Computed values

Q: What does DFT-LDA give for a (110) slab of Zr4AgZn (space group P4/mmm) (t_film = 9.2 Å) (remark: doubtful: it includes the strain energy of another functional's geometry)?
A: The γ_surf is 1.88 J/m2.

Q: What does optB88-vdW give for a (11-20) slab of SrZnBiH (space group P3m1) (t_film = 6.7 Å) (remark: doubtful: it includes the strain energy of another functional's geometry)?
A: The γ_surf is 0.59 J/m2.

Q: What does PET-MAD-S 1.6 (machine-learned potential) give for a (001) slab of Sc2SbSe (space group Pmmn) (t_film = 6.9 Å)?
A: The γ_surf is 1.08 J/m2.

Task: estimate the GGA-PBEsol result for a (001) slab of ScPdSi (space group Pnma) (t_film = 11.2 Å).
Answer: γ_surf 1.98 J/m2

Q: What does r2SCAN meta-GGA give for a (100) slab of Cd2SnSiAs4 (space group I-4) (t_film = 6.0 Å)?
A: The γ_surf is 0.63 J/m2.

Q: What does r²SCAN+D3(BJ)-ATM give for the (100) surface of AuCuZn2 (space group Pmmn) (4.4 Å film) (remark: doubtful: it includes the strain energy of another functional's geometry)?
A: The γ_surf is 1.14 J/m2.

Q: What does HISS give for a (11-20) slab of RhAl3 (space group P63/mmc) (t_film = 10.6 Å) (remark: doubtful: it includes the strain energy of another functional's geometry)?
A: The γ_surf is 1.41 J/m2.

Task: estimate the r2SCAN meta-GGA result for the (010) surface of LiCaGaN2 (space group P21/c) (13.8 Å film).
Answer: γ_surf 1.45 J/m2

Q: What does GGA-PBEsol give for a (001) slab of Ti3Zn2N (space group P4132) (t_film = 6.8 Å)?
A: The γ_surf is 2.37 J/m2.

Task: estimate the rev-vdW-DF2 result for a (11-20) slab of CaYPt4Sn2 (space group P-6m2) (t_film = 6.8 Å) (remark: doubtful: it includes the strain energy of another functional's geometry).
Answer: γ_surf 1.23 J/m2

Q: What does r²SCAN+SOC give for a (001) slab of HfNb2Sb (space group Cmcm) (t_film = 7.1 Å) (remark: doubtful: it includes the strain energy of another functional's geometry)?
A: The γ_surf is 1.92 J/m2.

Q: What does r2SCAN meta-GGA give for the (10-10) surface of Pd5Zn (space group P-62m) (16.3 Å film)?
A: The γ_surf is 1.78 J/m2.

Q: What does HSE03 give for a (0001) slab of TaW2Mo2 (space group R-3m) (t_film = 9.1 Å) (remark: doubtful: it includes the strain energy of another functional's geometry)?
A: The γ_surf is 3.33 J/m2.

Q: What does GGA-PBEsol give for a (100) slab of Hf4Se (space group I-42d) (t_film = 12.4 Å)?
A: The γ_surf is 1.67 J/m2.

Q: What does DFT-LDA give for a (001) slab of Hf2VC3 (space group I4/mmm) (t_film = 13.3 Å) (remark: doubtful: it includes the strain energy of another functional's geometry)?
A: The γ_surf is 1.91 J/m2.

Q: What does GGA-PBEsol give for a (110) slab of Cs3CoH6 (space group Fm-3m) (t_film = 9.3 Å)?
A: The γ_surf is 0.34 J/m2.

Q: What does optB88-vdW give for a (100) slab of YAg2GaAl (space group P4/nmm) (t_film = 4.1 Å) (remark: doubtful: it includes the strain energy of another functional's geometry)?
A: The γ_surf is 1.24 J/m2.

Q: What does r2SCAN meta-GGA give for a (11-20) slab of PdAuIn (space group R-3m) (t_film = 6.6 Å)?
A: The γ_surf is 0.84 J/m2.

Q: What does MACE-MPA-0 (machine-learned potential) give for a (100) slab of BaGaAl (space group P4/nmm) (t_film = 6.7 Å)?
A: The γ_surf is 0.51 J/m2.

Q: What does GGA-PBEsol give for a (100) slab of Sc2CoSi2 (space group P4/mbm) (t_film = 9.1 Å)?
A: The γ_surf is 1.95 J/m2.

Task: estimate the DFT-LDA result for a (11-20) slab of SrBeSbH (space group P3m1) (t_film = 4.2 Å) (remark: doubtful: it includes the strain energy of another functional's geometry).
Answer: γ_surf 0.91 J/m2

Task: estimate the WC result for the (311) surface of L12 Ni3Ge (space group Pm-3m) (5.3 Å film) (remark: doubtful: it includes the strain energy of another functional's geometry).
Answer: γ_surf 2.61 J/m2

Q: What does SCAN give for a (001) slab of NaCl-type KBr (t_film = 16.4 Å)?
A: The γ_surf is 0.14 J/m2.

Task: estimate the GGA-PBEsol result for a (11-20) slab of Sc4RhAu2Ag (space group R-3m) (t_film = 11.8 Å).
Answer: γ_surf 1.27 J/m2